DFT results

DFT-PBEsol run on Cs₂PbZn₂S₄ (C2/m, No. 12), antimony replacing sulfur (3-fold site), substituted fraction x = 1/12 finished: computed widest gap near the Fermi level = 1.356 eV, computed gap between filled and empty levels = 0.000 eV
DFT-PBEsol run on InAlB2N4 (Pmm2), neutral B vacancy, 32-atom cell (remark: doubtful: the moment doesn't fit the electron count, so bands are partly filled on this k-mesh) finished: computed widest gap near the Fermi level = 2.040 eV, computed gap between filled and empty levels = 0.000 eV